When the gas-phase dissociative electron attachment e⁻ + ZnMe(hfac) → Zn(hfac) + CH3⁻ (hfac: hexafluoroacetylacetonato) is calculated with r2SCAN-D4//ωB97X-D3(BJ) (remark: not checked against measurements), the 0 K thermochemical threshold energy is 3.08 eV.
We ran B2GP-PLYP-D3(BJ)//ωB97X-D3(BJ) on dissociative electron attachment to gas-phase PO2Br yielding PO2⁻ + Br (remark: not checked against measurements) and found that its 0 K thermochemical threshold energy is -0.56 eV.
We ran PBE0-D3(BJ)//ωB97X-D3(BJ) on ion-pair production in the gas phase (e + FeCl3 → FeCl2⁺ + Cl⁻ + e) (remark: not checked against measurements) and found that its 0 K thermochemical threshold energy is 8.93 eV.
When the gas-phase electron-impact dissociative ionization GeF3I + e⁻ → F⁺ + GeF2I + 2e⁻ is calculated with PBE0-D3(BJ)//ωB97X-D3(BJ) (remark: not checked against measurements), the 0 K thermochemical threshold energy is 22.34 eV.